First-principles data

Zr2Fe7 (space group C2/m) / mBEEF / net magnetization 1.66 μB/atom
In4Bi (space group P-3m1) / DFT-HSE06 / computed bandgap energy 0.00 eV
Ti4Mn3Rh (space group P4/mmm) / DFT-r2SCAN / volume 13.4 Å³/atom
Hf4Ga2BC (space group R3m, #160), periodic 1/1 multilayer / MS-B86bl / D(E) averaged from about 0.4 eV below to about 0.4 eV above E_F 0.567 states/eV per atom
K2TaNbO6 (space group R3m, #160), periodic 2/2 multilayer / DFT-r2SCAN (remark: doubtful) / harmonic average of the effective mass of holes over crystal directions 1.496 m_0
CsNiS2 (space group R-3m, #166) / SOGGA / computed bandgap energy 0.00 eV
TiWCoAg (space group Pm, #6) / DFT-PBEsol / mean separation ⟨d⟩ between silver and its 9 closest neighbors 2.775 Å
MnFePt2Ni4 (space group P-4m2, #115), periodic 1/1 multilayer / DFT (LDA) / D(E) averaged from about 0.4 eV below to about 0.4 eV above E_F 1.349 states/eV per atom / spin polarisation near the Fermi level -7.74 % / maximum spin magnetic moment on a single atom 3.248 μB